| compound | symmetry | theory | net magnetic moment [μB per atom] |
|---|---|---|---|
| Mn9O8Cl2 | P1, no. 1 | r2SCAN | 0.3 |
| Ba3Be2Si2O9 | C2 | r2SCAN | 0.0 |